DFT results

compound & system & theory & remark & result \\
\hline
amorphous In-Ga-O with In:Ga = 1:5 & Ga atom (bonded to 4 O; 3.85 Å from the defect) at an O vacancy (charge +2; the missing O was bonded to 3 Ga; nearest metals Ga at 2.1 Å, Ga at 2.3 Å, Ga at 2.7 Å, Ga at 2.7 Å and Ga at 3.8 Å) & HSE06 on r²SCAN geometries & such values missed their lab check; a learned potential made the glass & quadrupole interaction constant C_Q of the ⁷¹Ga nucleus -22.9 MHz \\
amorphous Ga-Zn-O with Ga:Zn = 2:1 & Ga atom (bonded to 5 O; 3.59 Å from the defect) at an O vacancy holding one H (charge +1; as H on metal; the missing O was bonded to 3 Ga; nearest metals Ga at 1.7 Å, Ga at 2.1 Å, Ga at 3.0 Å, Ga at 3.0 Å and Zn at 3.1 Å) & r²SCAN & such values missed their lab check; a learned potential made the glass & quadrupole interaction constant C_Q of the ⁷¹Ga nucleus 18.7 MHz; quadrupolar asymmetry 0.57 \\
amorphous In-Ga-Zn oxide (In:Ga:Zn = 1:4:1) & Ga atom (bonded to 4 O; 3.91 Å from the defect) at an O vacancy (charge 0; the missing O was bonded to 1 In and 2 Ga; nearest metals Ga at 1.3 Å, In at 1.9 Å, Ga at 2.0 Å, Zn at 3.3 Å and Ga at 3.4 Å) & HSE06 on r²SCAN geometries & such values missed their lab check; a learned potential made the glass & quadrupole interaction constant C_Q of the ⁷¹Ga nucleus 13.6 MHz \\
Ga$_2$O$_3$ (amorphous) & Ga atom (bonded to 5 O; 3.52 Å from the defect) at interstitial H (charge -1; as H on metal; nearest metals Ga at 1.6 Å, Ga at 2.3 Å, Ga at 3.0 Å, Ga at 3.1 Å and Ga at 3.2 Å) & HSE06 on r²SCAN geometries & such values missed their lab check; a learned potential made the glass; usually not the lowest form at this charge & quadrupole interaction constant C_Q of the ⁷¹Ga nucleus -25.7 MHz \\